Compound	Symmetry	Case	Functional	Remark	Isotropic ¹¹B hyperfine coupling constant [MHz]	¹¹B anisotropic hyperfine constant b (A∥ = a + 2b) [MHz]
BN	F-43m	vanadium (V, which isn't a vacancy) on B's site, charge +1, spin 1/2, about D2d symmetry, nucleus: B with 4 N at 1.55 to 1.56 Å, 5.13 Å from the atom with the most spin, mean of 8 alike	r2SCAN on HSE06 geometries	in a test radical the isotropic part was over 25% off the all-electron value	0.45	0.17